Computed values

Al8SbAs7 (F-43m, No. 216), Fe_i, ordered phase of the alloy by HSE => nearest-neighbour Fe–As distance, charge state +2 2.48 Å, nearest-neighbour Fe–Al distance, charge state +1 2.60 Å, nearest-neighbour Fe–Al distance, charge state 0 2.51 Å
luzonite Ga3AlAs4 (P-43m), Fe on Ga's site, an ordered alloy by r²SCAN => nearest-neighbour Fe–As distance, charge state 0 2.43 Å, Fe dopant offset from the lattice site at q = 0 0.00 Å, nearest-neighbour Fe–As distance, charge state -1 2.42 Å, Fe dopant offset from the lattice site at q = -1 0.00 Å